Simulation summary

According to PBEsol ΔSCF on r2SCAN+rVV10 geometries, a C atom (bonded to H, N and C; one of 2 alike) of intact adsorbed pyridine on aminated monoclinic HfO2(001), with 3.8 bridging NH2 and 3.8 bridging OH per nm² (coverage 0.95 per nm²) (remark: its lab check passed, but had no case like this; the surface is metastable, as it has a lower form; less sure, as electrons probably drifted into a level that the hole pulls down) has a C 1s core ionization energy (relative to the vacuum level of the surface with no adsorbate, calibrated using one experimental peak) of 290.56 eV.
At the HSE06 ΔSCF on r2SCAN+rVV10 geometries level, a C atom (in a molecule with no bond to the surface; bonded to 3 H and C; one of 2 alike) of intact adsorbed Et2S on α-cristobalite SiO2(101) with 4.9 Q³ silanols/nm² (adsorbed at an areal density of 0.61/nm²) (remark: its lab check passed, but had no case like this) shows a C 1s core ionization energy (relative to the vacuum level of the surface with no adsorbate, calibrated using one experimental peak) of 290.24 eV.